Ba2NiH6 (Cmce, no. 64) by r²SCAN → mean Bader charge (Ba) 1.45 e, mean Bader charge (Ni) 0.22 e, mean Bader charge (H) -0.52 e